Computed values

Crystal, Space group, Case, Theory, Result, experiment
tetragonal Sc5Hf2Ta3Os10, "I4/mmm, No. 139", (105) surface plane, PBEsol, surface energy γ 3.10 J m-2, -
orthorhombic Zr6Ge2Si9P, "Cmcm, No. 63", -, r²SCAN, magnetic moment 0.00 μB per atom, -
η-Hf3N2, -, (01-18) surface plane, r²SCAN, surface energy γ 2.22 J m-2, -
rhombohedral Sr3PbGa2Ta2O12, "R-3, No. 148", -, HSE06, calculated E_gap 5.42 eV, -
LaMo6Te8, R-3, (01-12) surface, r²SCAN, surface energy γ 0.40 J m-2, -
monoclinic Pb18Ti5WO36, "Cm, No. 8", -, r2SCAN+rVV10, atomic volume 15.7 A^3/atom, -
orthorhombic LaNi2Zn3, "Pnma, No. 62", "(001) surface plane, NSP calculation", r²SCAN, surface energy γ 1.11 J m-2, -
rhombohedral LiNiCuZnSb2, "R3m, No. 160", -, r2SCAN+rVV10, elastic shear modulus 36 GPa; Young's modulus (Y) 95 GPa, -
cubic V3Ru, "Fm-3m, No. 225", (110) surface plane, r²SCAN, surface energy γ 3.02 J m-2, -
cubic CsAu, "Fm-3m, No. 225", (100) surface plane, r2SCAN+rVV10, VBM depth below vacuum 4.63 eV, CsAu (Pm-3m): ionisation energy 4 eV (photoemission threshold)
Tm2ZrN3, P-3m1, -, r²SCAN, atomic volume 13.0 A^3/atom, -
rhombohedral SrBiNiTaO6, "R3, No. 146", -, HSE06, magnetic moment 0.00 μB per atom, -
triclinic Li12Al13O26, "P-1, No. 2", -, r²SCAN, density 3.39 g/cm³; energy above the convex hull of competing phases 37 meV/atom; cohesive energy per atom 5.66 eV per atom; density of states at the Fermi energy 0.21 per eV per atom, -
hexagonal Ca2NiSi3, "P6/mmm, No. 191", -, r²SCAN, average vacancy-set energy 2.06 eV, -
Sc6Ni3Zn2, I4/mmm, -, r²SCAN, density 4.99 g/cm³; energy above the convex hull of competing phases 19 meV/atom; cohesive energy per atom 4.13 eV per atom; density of states at the Fermi energy 0.69 per eV per atom, -
hexagonal TlBiS2, "P63/mmc, No. 194", -, HSE06 with spin-orbit coupling, calculated E_gap 0.49 eV, TlBiS2 (R-3m): band gap 0.4 eV
orthorhombic Zr3WRe5, "Cmcm, No. 63", (010) surface plane, r²SCAN, electron work function 3.84 eV, -
orthorhombic Sc3HfP4, "Cmmm, No. 65", -, r²SCAN, atomic volume 18.5 A^3/atom, -
monoclinic PtTe4, "P2/m, No. 10", (10-2) surface plane, r2SCAN+rVV10, surface energy γ 0.37 J m-2, -
tetragonal Na2LiBa4AgTe4F4, "P-4m2, No. 115", (001) surface plane, r2SCAN+rVV10, surface energy γ 0.46 J m-2, -
monoclinic NaBiTiO4, "P2/c, No. 13", (100) surface plane, "band alignment (HSE06, as a correction to r2SCAN+rVV10)", "barrier height min(Φ_e, Φ_h) from CdTe at the HSE06 level -0.07 eV; HSE06 hole injection barrier from CdTe at the lowest-energy surface -0.07 eV; E_CBM − E_CBM(CdTe) for the most stable facet in HSE06 2.03 eV", -
monoclinic Li2Ca3Mg2Al2N6, "P21/c, No. 14", -, HISS, calculated HISS band gap 4.51 eV; offset of the lowest direct gap above the band gap calculated with HISS 0.00 eV, -
rhombohedral Fe6Ru7Ga, "R-3, No. 148", -, r²SCAN, elastic shear modulus 115 GPa; Young's modulus (Y) 296 GPa, -
triclinic Tm3Bi13O24, "P1, No. 1", -, r²SCAN, enthalpy of formation -1.78 eV per atom, -